DFT results

Calculations on a missing O atom near the interface of noncrystalline Al₂O₃ with the β-Ga₂O₃(2̄01) surface (at a depth of 1.4 Å in amorphous Al₂O₃ from interface 1) with HISS (remark: one site in one model; a metastable level in HSE06; the same calculation in HSE06 missed its lab check) yield a (+1/0) CTL referenced to the VBM of β-Ga₂O₃ of 4.34 eV.
Calculations on Al on Ga's site near the interface of amorphous SiO2 on β-Ga2O3(-201) (2.5 Å into the β-Ga2O3 from interface 1) with DFT (r2SCAN) (remark: one site in one model; includes a wider rearrangement of the stack; involves a charge at which the stack's own anions bond to each other; the same calculation in HSE06 missed its lab check) yield a (+2/0) CTL referenced to the VBM of β-Ga₂O₃ of 0.19 eV.